Computed values

A surface Si atom (bonded to 3 O, and to O of the adsorbate; 1.9 Å below the adsorbate-free surface's top heavy atom) beside reacted MeCHO (turned into C2H5O2 (with OH from the slab, on Si)) on low-cristobalite SiO₂ (101) facet terminated by single silanols at 4.9/nm² (at a coverage of 0.61/nm²) was studied in r2SCAN+rVV10 (remark: other products may be lower), where its smallest bonded Si–O distance equals 1.61 Å, its longest Si–O bond length equals 1.62 Å and its d(Si–O_ads) equals 1.61 Å. An ordered monolayer of the carboxylic acid C11H5F17O2 (R-COOH → RCOO* + H*, R = 1H,1H,2H,2H-perfluorodecyl, H* on a surface anion) on alpha-phase Al₂O₃ with a clean exposed (0001) plane (3.41 molecules/nm², 2 per cell) was studied in rev-vdW-DF2 (remark: includes a rearrangement of the surface), where its no. of gauche bonds in tails equals 0 per cell, its average number of bonds anchoring the adsorbate to the surface equals 1.5 per molecule and its average adsorbate–substrate bond length d(O–Al) equals 1.83 Å. Within optB88-vdW//rev-vdW-DF2, the reaction cyclo[C(CHCH2)CHCHCHCHCH]* → cyclo[C(CHCH)CHCHCHCHCH]* + H* on Ru(0001) (remark: not checked against measurements) is found to have an energy change of the surface reaction, each species adsorbed on its own of -0.16 eV. Within HSE06 on r2SCAN geometries, an O atom (bonded to 1 Ga and 2 Zn; 3.42 Å from the defect) at interstitial H (charge -1; as H on metal; nearest metals Zn at 1.7 Å, Ga at 1.7 Å, Zn at 2.7 Å, Ga at 3.2 Å and Ga at 3.2 Å) in amorphous InGaZnO4 (remark: such values missed their lab check; a learned potential made the glass; usually not the lowest form at this charge) is found to have a ¹⁷O quadrupole coupling constant (C_Q) of 5.58 MHz. S substituting for Rh at the Σ3 (112)[1-10] symmetric tilt grain boundary in CsCl-type RhAl (one solute atom per 0.87 nm²) was studied in RPBE (remark: not checked against measurements), where its segregation energy at the most stable site, relative to a substitutional site in bulk RhAl (negative = favorable segregation) equals -1.36 eV. the aqueous equilibrium [CdCl3(H2O)3]⁻ + Cl⁻ ⇌ [CdCl4]²⁻ + 3 H2O was studied in PBE0-D3(BJ)/SMD//B3LYP-D4 with no outer waters (remark: the same calculation in ωB97M-V/SMD missed its lab check; the method's mean absolute error on like measurements is 8.8 log units), where its log K for binding at 25 °C equals 11.6. Within DD-PBE0 on r2SCAN+rVV10 geometries, rutile TiO₂ with 2 Al_Ti and 1 V_O per 16-f.u. cell (film orientation: (101), biaxial strain: +1%, space group: P1, configuration: lowest in energy found) (remark: not checked against measurements; the rutile cell can't hold a distortion that may lower it; for one orientation of the dopants) is found to have a calculated band gap of 3.3 eV. Within r2SCAN, tetragonal PbTiO₃ with a 180° domain wall parallel to (110) (remark: the same calculation in r2SCAN+rVV10 missed its lab check) is found to have a DW width 2ξ from tanh fit of 2.4 Å. the aqueous cleavage of the B-N bond of B(OH)2-NHBH2 (a cluster model of boron nitride) by HF with H3O⁺ (microsolvated by 3 additional H2O, c(preassociated etchant) = 1 mol/L, associative path) was studied in ωB97M-V/SMD//B3LYP-D4 (remark: this method missed its lab check), where its Gibbs free energy of TS4 (B–N cleavage and H transfer) relative to the separated reactants at 25 °C equals 33.5 kJ mol⁻¹ and its G(product complex) − G(separated reactants) at 25 °C equals -9.1 kJ mol⁻¹. Within ωB97M-V//ωB97X-D3(BJ), the process Ge(O)H(g) + e⁻ → GeH(g) + O⁺(g) + 2e⁻ (remark: not checked against measurements) is found to have a thermochemical reaction threshold ΔE(0 K) of 18.21 eV. MoO₂F₂_ads + SiH₃_ads → MoO₂F_ads + SiH₃F_ads over Mo(110) was studied in RPBE//rev-vdW-DF2 (remark: this method puts whole depositions too far uphill), where its energy change of the surface reaction, each species adsorbed on its own equals -0.47 eV. an excess Co atom in non-crystalline Al₂O₃ (charge 0 e, most stable site in each amorphous cell, cell-averaged) was studied in HSE06 on r2SCAN geometries (remark: not checked against measurements; a learned potential made the glass; the glass settled further in some cells), where its dissolution energy with respect to a free Co atom equals -0.63 eV. an isolated neutral H–Rb atom pair (lowest-lying state found, measured from the free-atom dissociation limit) was studied in scalar-relativistic CCSD(T) (remark: not checked against measurements), where its V(r = 1.3 Å) equals 3.822 eV, its V(r = 1.4 Å) equals 2.333 eV, its V(r = 1.5 Å) equals 1.188 eV, its V(r = 1.6 Å) equals 0.310 eV, its V(r = 1.8 Å) equals -0.850 eV and its V(r = 2 Å) equals -1.459 eV. Within PBE0-D3(BJ), the gas-phase reaction HfBr4 + NH3 → HfBr3(NH2) + HBr (remark: not checked against measurements; the saddle lies below the separated products; the barrier from the reactants' complex may be much higher) is found to have a single-step enthalpy of the transition state relative to separated reactants at 298 K of 65.3 kJ mol⁻¹ and an entropy of activation at 298 K and 1 bar (elementary step, from separated reactants) of -131 J/(mol K). atomic H adsorbed on amorphous HfO2 with 6.7 F per nm² (coverage 0.84 per nm²) was studied in r2SCAN+rVV10 (remark: one small patch, and a learned potential made the glass; the surface is metastable, as it has a lower form), where its net Bader charge of the adsorbate equals 0.60 e, its adsorbate-induced shift of the vacuum level equals -0.32 eV and its unsigned net spin moment of the adsorbate by Hirshfeld population analysis equals 0.00 μB. the gas-phase reaction BCl2(OSiH3) → BCl2 + OSiH3 was studied in PBE0-D3(BJ), where its r(B-O), leaving ligand, reactant geometry equals 1.332 Å, its sum of Wiberg-Mayer bond orders to the leaving ligand equals 1.19, its relaxed force constant of the dissociating bond equals 684 N/m, its atoms-in-molecules (AIM) charge on the leaving ligand in the reactant equals -0.78 e and its electronic dissociation energy to unrelaxed fragments equals 622 kJ mol⁻¹.